## clean Co(0001), Si atom (in H5NSi3; bonded to 2 H and N, and to 3 Co of the surface; one of 2 alike) of reacted trisilylamine (split into H8NSi3 (on Co) and H (on Co)), areal coverage of 1.19 per square nanometer
r2SCAN ΔSCF on r2SCAN+rVV10 geometries results
remark: its lab check passed, but had no case like this; other products may be lower
silicon 2p3/2 electron binding energy below the Fermi level after calibration against a single experimental peak: 100.03 eV